DFT results

the reaction CH3NCH2* → CH3NCH* + H* on Ni-terminated δ-Ni2Si(100) (axes b < a < c) by harmonic transition-state theory on rev-vdW-DF2 (remark: this method missed its lab check on barriers) => log10 of the rate constant of the forward reaction in s⁻¹ at 200 °C 9.4, log10 of the rate constant of the forward reaction in s⁻¹ at 300 °C 9.8, log10 of the rate constant of the forward reaction in s⁻¹ at 400 °C 10.2, log10 of the site-normalized backward rate constant in s⁻¹ at unit coverages, 300 °C 9.2, log10 of the fraction of gas-phase collisions with the surface that lead to reaction at 300 °C 0.0
the reaction Ru(CH3C(CH)CHC(CH2)CH3)(dmpd)* → Ru(dmpd)* + CH3C(CH)CHC(CH2)CH3* on Ru(0001), dmpd: 2,4-dimethylpentadienyl by optB88-vdW//rev-vdW-DF2 (remark: the same calculation in rev-vdW-DF2 missed its lab check) => transition-state energy relative to the adsorbed reactant 0.45 eV
Mn_Mo+V_Se defect complex in free-standing 2H-MoSe2 single layer by hybrid DFT (HSE06) (remark: a hybrid suits the metal reservoir poorly; not checked against measurements) => formation energy when neutral (from α-Mn, bcc Mo and solid Se) 3.91 eV
F_O in amorphous In-Ga-Zn-O (In:Ga:Zn = 3:1:1), O site, original bond lengths 1.92 Å (Zn), 2.06 Å (In), 2.08 Å (In), Fermi energy at the CBM, relative to ½F2 and ½O2 by hybrid DFT (HSE06) (remark: a learned potential made the glass; not checked against measurements; one site in one model) => E_f (q = +1) -1.30 eV
gas-phase ion-pair formation e⁻ + Hdmap → (CH3)2NCH2C(CH3)OH⁺ (rearranged) + H⁻ + e⁻, parent molecule: 1-dimethylamino-2-propanol by PBE0-D3(BJ)//ωB97X-D3(BJ) (remark: not checked against measurements) => 0 K thermochemical threshold energy 8.08 eV
the Σ3 (111)[1-10] symmetric tilt grain boundary in bcc Mo, pulled along its normal at 0 K with the lateral lattice held, 30-site bicrystal 4.5 Å across at its narrowest with boundaries 14 Å apart, 450 eV cutoff, strain counted from the clean bicrystal's length, tension positive by DFT (r2SCAN) => normal component of stress at 18% extension 35.0 GPa, normal component of stress at 21% extension 37.6 GPa, normal component of stress at 21.75% extension 38.1 GPa
amorphous InGaZnO4 of low density (5.24 g/cm³), Ga atom (bonded to 4 O; 3.59 Å from the defect) at interstitial H (charge -1; as a hydroxyl; nearest metals Zn at 2.4 Å, Zn at 2.4 Å, Ga at 2.6 Å, In at 2.9 Å and In at 3.5 Å) by DFT (r2SCAN) (remark: not checked against measurements; a learned potential made the glass; it may ionize in a larger cell; metals trap two of the electrons, and in HSE06 such forms are almost never as stable as charge +1; without the cell's charged background, about 0.2 eV higher per unit of positive charge; with the core hole its sign may differ) => Ga 1s binding energy shift without final-state effects, relative to the Ga average in the defect-free film 0.44 eV, initial-state Ga 1s core-level shift (CLS) from the same atom's binding energy in the pristine structure 0.02 eV
amorphous TiO2 with 4.1 OH per nm², reaction [C5H6N]* + Ru(tmm)(CO)3 → [C5H6N]Ru(tmm)(CO)2* + CO (Ru(tmm)(CO)3 = tricarbonyl(trimethylenemethane)ruthenium) at a full inhibitor layer of pyridine (bound by pyridine + H* → C5H6N*; 1.4 per nm²), 1.46 nm² cell, gas at 10 Pa by transition-state theory on optB88-vdW//r2SCAN+rVV10 (remark: not checked against measurements; a product has no bond to the surface, and might desorb; from a constrained structure, not a true saddle; one patch of a glass that a learned potential made; other bonds change too; the reference layer relaxed to a lower form; with estimated vibrations) => log10 of the net rate per site in s⁻¹ at 150 °C, ignoring competing reactions -19.0, log10 of the net rate per site in s⁻¹ at 250 °C, ignoring competing reactions -15.5, log10 of the net rate per site in s⁻¹ at 350 °C, ignoring competing reactions -13.0
bare monoclinic HfO2(001), ordered monolayer of the phosphonic acid C11H25O3P (R-PO(OH)2 → RPO3H* + H*, R = undecyl, H* on a surface anion), 2.53 molecules per nm², 2 per cell by BEEF-vdW on rev-vdW-DF2 geometries (remark: this kind of calculation missed its lab check; such changes were mostly too negative; protons moved, so the layer isn't quite the equation's product; includes a rearrangement of the surface) => work function shift relative to the uncoated surface, from the vacuum potential step in the absence of band bending -1.91 eV
activated complex through which Al(CH3)2Cl and Si2H6 exchange ligands in the gas phase to form AlH(CH3)2 and SiH3SiH2Cl, on the singlet potential energy surface by ωB97X-D3(BJ) => absolute value of the imaginary frequency 215 1/cm, r_Al–Si (extra reactant–reactant bond) 2.93 angstrom, Al-Si Mayer bond order (extra bond between the reactants) 0.15, net Hirshfeld charge on the first reactant moiety 0.04 e
SiGe (F-43m) with a substitutional antimony concentration of 1.5×10²¹ cm⁻³ (6.25% of the germanium sublattice), ordered alloy, periodically repeated neutral dopants, lattice constants fixed at the undoped r2SCAN values, no SOC by LAK on r2SCAN geometries (remark: the same calculation in HSE06 missed its lab check; the sampled k-points may miss some valleys) => Fermi energy measured from the top of the valence band 1.435 eV, optical effective mass of electrons m*_opt 0.406 m₀, unscreened free-carrier plasma energy 2.23 eV
two-atom system of uncharged Zr and Sb in free space, state: lowest found, energy reference: free atoms by scalar-relativistic MP2 (remark: not checked against measurements) => interaction energy at a separation of 1.5 Å 33.60 eV, interaction energy at a separation of 1.6 Å 22.58 eV, interaction energy at a separation of 2 Å 1.804 eV, interaction energy at a separation of 2.2 Å -1.140 eV, interaction energy at a separation of 2.4 Å -2.144 eV